Formula; Case; Theory; Remark; ⁹¹Zr anisotropic hyperfine coupling constant b (A∥ = a + 2b) [MHz]
monoclinic O2Zr; Si_Zr-H_i pair, charge 0, spin 1/2, about C1 symmetry, nucleus: Zr with 7 O at 2.04 to 2.27 Å, 3.37 Å from the atom with the most spin; r2SCAN on HSE06 geometries; "this charge is never the stable one; the isotropic part lacks core polarization; in a test radical the isotropic part was over 25% off the all-electron value"; -1.07